First-principles data

SnP (I4mm)
functional: GGA-PBEsol
remark: not checked against measurements
ballistic conductance per area (across the (001) plane): 0.287 ×10¹⁵ S/m²
ballistic conductance per area (across the (100) plane): 0.793 ×10¹⁵ S/m²
ballistic conductance per area (across the (110) plane): 0.685 ×10¹⁵ S/m²
ballistic conductance per area (across the (101) plane): 0.682 ×10¹⁵ S/m²
ballistic conductance per area (across the (111) plane): 0.648 ×10¹⁵ S/m²
ballistic conductance per area (mean over all planes): 0.621 ×10¹⁵ S/m²